DFT results

crystal	space group	functional	volume [Å³ per atom]
ZnAl	R-3m	MACE-MPA-0 (machine-learned potential)	16